DFT results

At the r2SCAN+rVV10 level, GaEt3 adsorbed on bare β-Si3N4(0001) (coverage 0.67 per nm², intact) (remark: not checked against measurements; partly dissociated, with a bond stretched by over 18%; the surface is metastable, as it has a lower form; at best metastable, as a reacted form is lower in r2SCAN+rVV10) shows an adsorption energy, defined as E(adsorbate/surface) − E(surface) − E(free adsorbate) of -3.67 eV.